First-principles data

Q: What does optPBE-vdW give for neutral H_i in Y3PtAuAgIn3 [P3] (27-atom cell, from the pure elements) (remark: doubtful: it includes the strain energy of another functional's geometry)?
A: The defect formation enthalpy ΔHf is -0.13 eV.

Task: estimate the OFR2 result for neutral V_Sb (site 2 of 4) in In2Al5P3Sb4 [Cm] (42-atom cell, from the pure elements) (remark: doubtful: it includes the strain energy of another functional's geometry).
Answer: defect formation enthalpy ΔHf 3.44 eV